Calculations on MnO6Ti2Zn (No. 146) with r²SCAN+U, with HSE06's ε∞ yield a highest Γ-point phonon frequency including LO–TO splitting of 772 cm-1 and a maximum refractive index n over all polarization directions of 2.29.
With r²SCAN, with HSE06's ε∞, we obtain for orthorhombic Gd$_3$GaO$_6$ (Cmc2$_1$) a highest Γ-point phonon frequency including LO–TO splitting of 675 cm-1 and a static birefringence Δn(0) of 0.12.
Calculations on orthorhombic Sr$_3$VO$_6$ (Cmc2$_1$) with r²SCAN, with HSE06's ε∞ yield a highest Γ-point phonon frequency including LO–TO splitting of 863 cm-1.
Calculations on rhombohedral Gd$_6$TeO$_{12}$ (R-3) with r²SCAN, with HSE06's ε∞ yield a highest Γ-point phonon frequency including LO–TO splitting of 685 cm-1 and a maximum refractive index n over all polarization directions of 1.97.
With r²SCAN+U, with HSE06's ε∞, we obtain for langasite-type Ba$_3$Fe$_3$SbSi$_2$O$_{14}$ a highest Γ-point phonon frequency including LO–TO splitting of 1011 cm-1.
Calculations on monoclinic KBaGdMo$_3$O$_{12}$ (C2) with r²SCAN+U, with HSE06's ε∞ yield a highest Γ-point phonon frequency including LO–TO splitting of 951 cm-1.
Calculations on triclinic Na$_2$Cu$_5$Si$_4$O$_{14}$ (P-1) with r²SCAN+U, with HSE06's ε∞ yield a highest Γ-point phonon frequency including LO–TO splitting of 1091 cm-1.
With r²SCAN+U, with HSE06's ε∞, we obtain for triclinic Cu$_3$MgV$_4$O$_{14}$ (P1) a highest Γ-point phonon frequency including LO–TO splitting of 1028 cm-1 and a static birefringence Δn(0) of 0.494.
With r²SCAN+U, with HSE06's ε∞, we obtain for monoclinic K$_2$NaMnO$_4$ (P2$_1$/m) a highest Γ-point phonon frequency including LO–TO splitting of 881 cm-1.
With r²SCAN+U, with HSE06's ε∞, we obtain for monoclinic SrFeSbO$_5$ (C2/c) a highest Γ-point phonon frequency including LO–TO splitting of 813 cm-1 and a static birefringence Δn(0) of 0.651.
Calculations on monoclinic CaLaFeMoO$_6$ (P2$_1$) with r²SCAN+U, with HSE06's ε∞ yield a highest Γ-point phonon frequency including LO–TO splitting of 715 cm-1.
With r²SCAN+rVV10, with HSE06's ε∞, we obtain for cubic Zn$_3$MnSe$_4$ (P-43m) a highest Γ-point phonon frequency including LO–TO splitting of 257 cm-1.
With r²SCAN+U, with HSE06's ε∞, we obtain for trigonal CoAs$_2$O$_6$ (P-31m) a highest Γ-point phonon frequency including LO–TO splitting of 780 cm-1 and a Pekar factor 1/ε$_∞$ − 1/ε_0 of 0.166.
Calculations on Gd4Mo4O11 (Pbam) with r²SCAN+U, with PBEsol+U's ε∞ yield a highest Γ-point phonon frequency including LO–TO splitting of 672 cm-1 and a maximum refractive index n over all polarization directions of 2.68.
With r²SCAN, with HSE06's ε∞, we obtain for monoclinic ZnMnSi$_2$O$_6$ (C2/c) a highest Γ-point phonon frequency including LO–TO splitting of 1112 cm-1 and a static birefringence Δn(0) of 0.791.
Calculations on Ca2FeNbO6 (P21/c) with r²SCAN, with HSE06's ε∞ yield a highest Γ-point phonon frequency including LO–TO splitting of 784 cm-1.
With r²SCAN+U, with HSE06's ε∞, we obtain for hexagonal Ba$_3$Fe$_2$WO$_9$ (P6$_3$mc) a highest Γ-point phonon frequency including LO–TO splitting of 806 cm-1.
Calculations on tetragonal GaMoO$_4$ (I4$_1$md) with r²SCAN+U, with HSE06's ε∞ yield a highest Γ-point phonon frequency including LO–TO splitting of 842 cm-1.
Calculations on MgNi4O8 (R-3m) with r²SCAN+U, with HSE06's ε∞ yield a highest Γ-point phonon frequency including LO–TO splitting of 683 cm-1.
With r²SCAN+U, with HSE06's ε∞, we obtain for orthorhombic nickel gallium oxide (Imma) a highest Γ-point phonon frequency including LO–TO splitting of 728 cm-1 and a static birefringence Δn(0) of 0.22.
Calculations on SrFeTeO6 (C2) with r²SCAN, with PBEsol+U's ε∞ yield a highest Γ-point phonon frequency including LO–TO splitting of 731 cm-1 and a static birefringence Δn(0) of 2.08.
Calculations on Fe2GeO4 (Fd-3m) with r²SCAN, with HSE06's ε∞ yield a highest Γ-point phonon frequency including LO–TO splitting of 761 cm-1 and a negative-permittivity bandwidth in the 770–1250 cm⁻¹ range of 0 cm-1.
With r²SCAN+U, with HSE06's ε∞, we obtain for rhombohedral Sr$_2$CoTeO$_6$ (R-3) a highest Γ-point phonon frequency including LO–TO splitting of 745 cm-1 and a Pekar factor 1/ε$_∞$ − 1/ε_0 of 0.199.
With r²SCAN+U+rVV10, with HSE06's ε∞, we obtain for Fe7Ti5O18 (P1) a highest Γ-point phonon frequency including LO–TO splitting of 757 cm-1.
With r²SCAN+U, with HSE06's ε∞, we obtain for monoclinic MnFe$_3$Nb$_8$O$_{24}$ (P2) a highest Γ-point phonon frequency including LO–TO splitting of 878 cm-1.
Calculations on spinel cobalt gallate with r²SCAN+U, with HSE06's ε∞ yield a highest Γ-point phonon frequency including LO–TO splitting of 712 cm-1 and a Pekar factor 1/ε$_∞$ − 1/ε_0 of 0.167.
With r²SCAN+U, with HSE06's ε∞, we obtain for monoclinic La$_3$SmCr$_4$O$_{12}$ (Pm) a highest Γ-point phonon frequency including LO–TO splitting of 727 cm-1.
Calculations on trigonal BaCrReO$_6$ (P312) with r²SCAN, with HSE06's ε∞ yield a highest Γ-point phonon frequency including LO–TO splitting of 802 cm-1 and a static birefringence Δn(0) of 0.0067.
With r²SCAN, with HSE06's ε∞, we obtain for rhombohedral K$_2$VTe$_3$O$_{12}$ (R-3m) a highest Γ-point phonon frequency including LO–TO splitting of 829 cm-1.
With r²SCAN+U, with HSE06's ε∞, we obtain for orthorhombic MgCrVO$_4$ (Imma) a highest Γ-point phonon frequency including LO–TO splitting of 742 cm-1 and a maximum refractive index n over all polarization directions of 2.05.
With r²SCAN, with HSE06's ε∞, we obtain for RbGdZnO3 (Cmcm) a highest Γ-point phonon frequency including LO–TO splitting of 596 cm-1.
Calculations on ZnNi9O10 (P-1) with r²SCAN+U, with HSE06's ε∞ yield a highest Γ-point phonon frequency including LO–TO splitting of 591 cm-1 and a maximum refractive index n over all polarization directions of 2.24.